Simulation summary

A (10-10)-oriented surface of Ti-Pd-In compound TiPdIn in P-62m, No. 189 (thickness t = 17.6 Å) was studied in r2SCAN, where its net spin moment equals 0.27 Bohr magnetons per atom.

PbFCl-type FNdSe was studied in HISS, where its net spin moment equals 1.00 Bohr magnetons per atom.

Within HSE06, a (10-11)-oriented surface of Ir-Co compound IrCo in P-3m1, No. 164 (thickness t = 6.6 Å) is found to have a net spin moment of 1.04 Bohr magnetons per atom.

A (110)-oriented surface of thortveitite-type As2Mn2O7 (thickness t = 10.4 Å) was studied in HLE17 (remark: not the ground state), where its net spin moment equals 0.91 Bohr magnetons per atom.

Within PBEsol, a (110)-oriented surface of CaIrO3-type CoF3Na (thickness t = 5.7 Å) is found to have a net spin moment of 0.60 Bohr magnetons per atom.

Within HSE12, CoGe2O6Sr in C2/c, No. 15 is found to have a net spin moment of 0.30 Bohr magnetons per atom.

Experiment gives FeSi0.5Ge0.5 (alloy, P213) a saturation moment per atom of 0.1 μB (polycrystal, spontaneous moment). Within HSE06, Fe2SiGe in P21 is found to have a net spin moment of 0.90 Bohr magnetons per atom.

In experiments on LaFeO3 (orthorhombic perovskite, Pnma), the saturation moment per atom is 0.0088 μB (single crystal, in a saturating field, weak ferromagnetic moment of canted antiferromagnet, bulk). Within SCAN, rhombohedral LaFeO3 in R-3c is found to have a net spin moment of 0.98 Bohr magnetons per atom.